[DFT-PBEsol] Ca-Cu-Al compound CaCu2Al3 (P6/mmm): intrinsic resistivity at 300 K = 9.2 μΩ cm